Calculated properties

GaN(0001) with an overlayer of Al2SiO5, added S atom (bonded to 3 Ga at 2.23 to 2.26 Å; 0.6 Å into the GaN from the interface at the N face (000-1) of GaN) at an N dangling bond (backed by three Ga) with S in place of the N (charge +1; spin moment 1 μB; 0.6 Å into the GaN from the interface at the N face (000-1) of GaN) in a stack; HSE06 ΔSCF (remark: atoms' shifts narrowly missed their lab check; one small model of the interface; the mean of any spin-split line; its carriers may lie in a trap of the stack's own); S 2p3/2 line position on the binding-energy scale (GaN VBM at zero, calibrated to one measured line) 160.45 eV
SiO2 on polar 4H-SiC surfaces, added S atom (bonded to 1 H at 1.34 Å and 2 Si at 2.27 to 2.42 Å; 1.3 Å into the amorphous SiO2 from the interface at the Si face (0001) of 4H-SiC) at a Si dangling bond (backed by three C) with added SH (charge 0; 0.8 Å into the amorphous SiO2 from the interface at the Si face (0001) of 4H-SiC) in a stack; PBEsol ΔSCF on HSE06 geometries (remark: atoms' shifts narrowly missed their lab check; one small model of the interface); S 2p3/2 core-electron binding energy (CEBE) from the 4H-SiC VBM, with one-line calibration to experiment 161.88 eV
wurtzite ZnO(10-10) hydroxylated to 3.0 terminal and 3.0 bridging OH plus 3.0 adsorbed H2O per nm², S atom (in C2H5S; bonded to C, and to Zn of the surface; accepting 2 H bonds from O) of reacted EtSH (split into C2H5S (on Zn) and H2O (with OH from the slab, with no bond to the surface)), coverage 0.75 per nm²; PBEsol ΔSCF on r2SCAN+rVV10 geometries (remark: its lab check passed, but had no case like this; other products may be lower); BE(S 2p3/2) relative to E_vac of the surface prior to adsorption (single-line experimental calibration) 166.29 eV
a-Al2O3/a-InGaZnO4 stack, added S atom (bonded to 1 O at 1.64 Å and 2 Al at 2.35 to 2.45 Å; 5.6 Å into the amorphous Al2O3 from the interface) at an O vacancy with added S (charge +2; 5.6 Å into the amorphous Al2O3 from the interface) in a stack; PBEsol ΔSCF on HSE06 geometries (remark: atoms' shifts narrowly missed their lab check; one small model of the interface; includes a wider rearrangement of the stack; a final state kept from drawing electrons into an empty level); core-level S 2p3/2 binding energy (on a scale that puts the mean O 1s line of the amorphous Al2O3 at 531 eV, calibrated to one measured line of each element) 164.26 eV
zinc-blende ZnS(110), with one H2S for each top Zn, a third of them split into SH and H, surface S atom (bonded to H, and to 2 O of the adsorbate; 0.9 Å above the adsorbate-free surface's top heavy atom) beside reacted O3 (split into HO2 (with H from the slab, on S) and HOS (with SH from the slab, on Zn)), coverage 0.82 per nm²; PBEsol ΔSCF on r2SCAN+rVV10 geometries (remark: its lab check passed, but had no case like this; the surface is metastable, as it has a lower form; other products may be lower; less sure, as electrons probably drifted into a level that the hole pulls down); BE(S 2p3/2) relative to E_vac of the surface prior to adsorption (single-line experimental calibration) 171.93 eV; binding energy offset of the sulfur 2p3/2 photoemission peak from the substrate's own peak 5.46 eV
non-crystalline HfO2 carrying 6.7 OH per nm² of surface, S atom (bonded to O and 2 Cl) of intact adsorbed SOCl2, coverage 0.84 per nm²; PBEsol ΔSCF on r2SCAN+rVV10 geometries (remark: its lab check passed, but had no case like this; one small patch, and a learned potential made the glass; at best metastable, as a reacted form is lower; less sure, as electrons probably drifted into a level that the hole pulls down); BE(S 2p3/2) relative to E_vac of the surface prior to adsorption (single-line experimental calibration) 172.00 eV
clean Cu(111), S atom (bonded to C and S, and to Cu of the surface; one of 2 alike) of intact adsorbed Me2S2, coverage 1.14 per nm²; PBEsol ΔSCF on r2SCAN+rVV10 geometries (remark: its lab check passed, but had no case like this; at best metastable, as a reacted form is lower); binding energy of the S 2p3/2 photoemission line (zero at the Fermi level, calibrated using one measured line) 163.51 eV
clean C54-TiSi2(001), S atom (bonded to 2 Si and Ti of the surface) of reacted SOCl2 (split into S (on Si and Ti), O (on Si and Ti) and 2 × Cl (on Ti)), coverage 0.64 per nm²; PBEsol ΔSCF on r2SCAN+rVV10 geometries (remark: its lab check passed, but had no case like this; the thin slab distorts; the surface is metastable, as it has a lower form; other products may be lower); binding energy of the S 2p3/2 photoemission line (zero at the Fermi level, calibrated using one measured line) 162.23 eV